First-principles data

NiSi(010) (clean surface, Pnma indexing, b = shortest axis), Cl atom (bonded to Ge, and to Ni of the surface; one of 2 alike) of intact adsorbed GeCl4, surface coverage 0.89 nm⁻² by r2SCAN+rVV10 (remark: the thin slab distorts; the surface is metastable, as it has a lower form; partly dissociated, with a bond stretched by over 18%; at best metastable, as a reacted form is lower) -> r(Cl-Ge) 2.55 Å, adsorbate–substrate bond distance d(Cl–Ni) 2.30 Å, z coordinate relative to the highest non-hydrogen atom of the slab without adsorbate 2.1 Å